Simulation summary

r2SCAN+rVV10 gives Hf(NO3)4 adsorbed on a full inhibitor layer of acetic acid (bound by AcOH → C2H3O2* + ½ H2; 7.6 per nm²), less one molecule per cell, on clean ruthenium (0001) surface (A = 1.57 nm² per cell) (remark: the adsorbed precursor has a lower state, perhaps behind a barrier; the adsorbed precursor is ionized, so this holds only at about one per cell) a shortest distance from the molecule's O to an inhibitor's H of 2.43 Å, a height of the precursor's Hf above the undisturbed layer's top heavy atom of 3.9 Å and a net Bader charge of the adsorbed molecule of -0.43 e.

r2SCAN+rVV10 predicts that Mo(CO)6 adsorbed on a full inhibitor layer of bis(dimethylamino)dimethylsilane (bound by SiMe2(NMe2)2 → SiC4H12N* + C2H6N*; 1.3 per nm²) on clean tungsten (110) surface (A = 1.48 nm² per cell) (remark: it binds more strongly between the inhibitors) has a shortest distance from the molecule's O to an inhibitor's H of 2.59 Å, a height of the precursor's Mo above the undisturbed layer's top heavy atom of 3.2 Å and a net Bader charge of the adsorbed molecule of -0.04 e.

r2SCAN+rVV10 predicts that MoO2Cl2 adsorbed on a full inhibitor layer of butylamine (bound by BuNH2 → C4H10N* + ½ H2; 5.9 per nm²), less one molecule per cell, on clean molybdenum (110) surface (A = 1.54 nm² per cell) (remark: it binds more strongly between the inhibitors; the adsorbed precursor is ionized, so this holds only at about one per cell) has a shortest distance from the molecule's O to an inhibitor's H of 2.37 Å, a height of the precursor's Mo above the undisturbed layer's top heavy atom of 1.0 Å and a net Bader charge of the adsorbed molecule of -0.53 e.

r2SCAN+rVV10 gives RuO4 adsorbed on a full inhibitor layer of HCOOH (bound by HCOOH → CHO2* + ½ H2; 5.6 per nm²) on clean (100)-oriented TiN surface (A = 1.78 nm² per cell) (remark: its electronic state is in doubt; the adsorbed precursor is ionized, so this holds only at about one per cell) a shortest distance from the molecule's O to an inhibitor's H of 2.32 Å, a height of the precursor's Ru above the undisturbed layer's top heavy atom of 2.9 Å and a net Bader charge of the adsorbed molecule of -0.54 e.

r2SCAN+rVV10 gives RuO4 adsorbed on a full inhibitor layer of butylamine (bound by BuNH2 → C4H10N* + ½ H2; 6.1 per nm²) on clean copper (111) surface (A = 1.48 nm² per cell) (remark: it binds more strongly between the inhibitors; the adsorbed precursor is ionized, so this holds only at about one per cell) a shortest distance from the molecule's O to an inhibitor's H of 2.43 Å, a height of the precursor's Ru above the undisturbed layer's top heavy atom of 3.0 Å and a net Bader charge of the adsorbed molecule of -0.44 e.

r2SCAN+rVV10 gives Mo(CO)6 adsorbed on a full inhibitor layer of trimethoxy(propyl)silane (bound by Si(nPr)(OMe)3 + H* → SiC5H13O2* + CH4O; 2.8 per nm²) on amorphous SiO2 surface bearing 4.1 OH groups per nm² (A = 1.45 nm² per cell) (remark: one patch of a glass that a learned potential made; the slab has a lower form) a shortest distance from the molecule's O to an inhibitor's H of 2.47 Å, a height of the precursor's Mo above the undisturbed layer's top heavy atom of 2.2 Å and a net Bader charge of the adsorbed molecule of -0.02 e.